First-principles data

When interstitial H near the interface of SiO2 on Si0.75Ge0.25(001) strained to Si (1.9 Å into the amorphous SiO2 from interface 2, bonded to 1 O at charge +1, bonded to 1 Si at charge -1) is calculated with HSE06 (remark: one site in one model; a lower state of another sort isn't counted; its depth differs with its charge; this method missed its lab check), the energy of the +1/-1 transition level relative to the valence-band edge of Si0.75Ge0.25 is 0.62 eV, the EC − Et (+1/-1, Si0.75Ge0.25) is 0.29 eV, the (+1/-1) charge transition level above the VBM of amorphous SiO2 is 4.90 eV and the EC − Et (+1/-1, a-SiO2) is 2.58 eV.